Computed values

transition-state theory on optB88-vdW//r²SCAN+rVV10 (no better than guessing on published processes) predicts that the initial uptake of bis(ethylcyclopentadienyl)ruthenium after the inhibitor aniline (100 Pa; a full layer wherever it stays) on bare WC(0001), ending in W versus methylated amorphous SiO2 (a model of SiOCH), with 2.8 Si-CH3 and 1.4 OH per nm² (precursor at 10 Pa) (remark: r2SCAN+rVV10 missed its lab check on sticking probabilities; first steps on ideal surfaces, not a film's selectivity; one patch of a glass that a learned potential made; the limits are for a further step that takes 1 s or no time; the slab may have a lower form; this approach missed its lab check on selectivity; uptake on SiOCH is rough; uptake on WC(0001) may be too high) has a lower bound of log10 of the WC(0001)-to-SiOCH uptake-rate ratio at 150 °C of 6.0 and an upper bound of the log10 uptake-rate ratio of WC(0001) to SiOCH at 150 °C of 9.7.